DFT results

| Crystal | Symmetry | System | Theory | Remark | Net moment [μB/atom] |
|---|---|---|---|---|---|
| tetragonal WFeIr2 | P4/mmm | on the lattice of NbFeIr2 | DFT (PBEsol) | - | 0.0 |
| rhombohedral FeCoPt5 | R3m | - | DFT (r2SCAN) | - | 1.0 |
| orthorhombic FeRhNi6 | Fmmm | - | GAM | - | 1.0 |
| Mg2GdNi9 | R-3m | - | LDA (VWN) | doubtful | 0.6 |